A C atom (bonded to 3 H and C; one of 5 alike) of intact adsorbed Nb(OEt)5 on α-Al₂O₃ (0001) (hydroxylated, bridging OH: 15.3 nm⁻²) (at a coverage of 0.73/nm²) was studied in PBEsol ΔSCF on r2SCAN+rVV10 geometries (remark: its lab check passed, but had no case like this), where its EB(C 1s) (adsorbate-free surface E_vac = 0, calibrated to one experimental line) equals 289.29 eV.
Within PBEsol ΔSCF on r2SCAN+rVV10 geometries, a C atom (bonded to H and 2 C; one of 5 alike) of intact adsorbed SiPh(OMe)3 on dehydrated amorphous SiO₂ surface exposing strained silicon atoms and bearing 1.4 free OH groups per square nanometer (at a coverage of 0.69/nm²) (remark: its lab check passed, but had no case like this; one small patch, and a learned potential made the glass; the surface is metastable, as it has a lower form; at best metastable, as a reacted form is lower) is found to have an EB(C 1s) (adsorbate-free surface E_vac = 0, calibrated to one experimental line) of 290.90 eV.
A C atom (bonded to 3 H and C; one of 2 alike) of intact adsorbed iPrOH on HfO₂(001) (monoclinic, hydroxylated, bridging OH at 7.6 nm⁻²) (at a coverage of 0.95/nm²) was studied in HSE06 ΔSCF on r2SCAN+rVV10 geometries (remark: its lab check passed, but had no case like this), where its EB(C 1s) (adsorbate-free surface E_vac = 0, calibrated to one experimental line) equals 290.54 eV.
A C atom (in C5H12CuNO; bonded to 3 H and N; one of 2 alike) of the adsorbed product of the step Si-H* + Cu(dmap)2 → Si-Cu(dmap)* + Hdmap (dmap = 1-dimethylamino-2-propoxo) on Si(100)-(2×1), with one H on each dimer atom (coverage 0.85 per nm²) was studied in r2SCAN ΔSCF on r2SCAN+rVV10 geometries (remark: its lab check passed, but had no case like this; the product may have lower forms), where its EB(C 1s) (adsorbate-free surface E_vac = 0, calibrated to one experimental line) equals 290.64 eV.
Within HSE06 ΔSCF on r2SCAN+rVV10 geometries, a C atom (in C3H6O; bonded to 3 H and C; one of 2 alike) of reacted acetone (turned into C3H7O2 (with OH from the slab, on Ti)) on hydroxyl-covered anatase TiO₂(001) with a terminal OH density of 4.7 × 10¹⁴ cm⁻² (at a coverage of 0.78/nm²) (remark: the real surface's full reconstruction is left out; other products may be lower) is found to have an EB(C 1s) (adsorbate-free surface E_vac = 0, calibrated to one experimental line) of 290.15 eV.
Within HSE06 ΔSCF on r2SCAN+rVV10 geometries, a C atom (bonded to 2 H and 2 C) of intact adsorbed Si(nPr)(OMe)3 on ZrO₂(-111) (monoclinic, hydroxylated, bridging OH at 4.5 nm⁻²) (at a coverage of 0.75/nm²) (remark: its lab check passed, but had no case like this; a bond of the surface opens) is found to have an EB(C 1s) (adsorbate-free surface E_vac = 0, calibrated to one experimental line) of 290.24 eV.
Within PBEsol ΔSCF on r2SCAN+rVV10 geometries, a C atom (in C5H7O2; bonded to 3 H and C; one of 2 alike) of reacted acetylacetone (enol) (split into C5H7O2 (on Si) and H (on N)) on pristine β-Si₃N₄(10-10) (at a coverage of 0.76/nm²) (remark: its lab check passed, but had no case like this; other products may be lower; less sure, as electrons probably drifted into a level that the hole pulls down) is found to have an EB(C 1s) (adsorbate-free surface E_vac = 0, calibrated to one experimental line) of 290.99 eV.